Formula; Case; Functional; H-Cl distance at the transition state (a bond that the reaction forms) [Å]; In-O distance at the transition state (a bond that the reaction forms) [Å]; O-H distance at the transition state (a bond that the reaction breaks) [Å]; Ga-Cl distance at the transition state (a bond that the reaction breaks) [Å]; In-Cl distance at the transition state (a bond that the reaction breaks) [Å]; Lower bound on the transition state's imaginary frequency [cm-1]
hydroxyl-covered β-Ga2O3(010) surface bearing 5.8 terminal and 5.8 bridging OH groups nm⁻²; "reaction O-InCl2* + H2O → O-InCl(OH)* + HCl (co-reactant's ligand exchange; following O-H* + InCl3 → O-InCl2* + HCl; the grafted In is bonded to one O and two OH of the surface), 1.37 nm² cell"; r2SCAN+rVV10; 1.39; 2.25; 1.47; 4.04; 3.07; 78